Simulation summary

Formula  Symmetry  Functional  Formation energy per atom [eV per atom]
Cs2CeHo2Se6  C2/m, No. 12  r2SCAN+rVV10  -1.99
BaSrZnTe3  Pnma  r2SCAN+rVV10  -1.52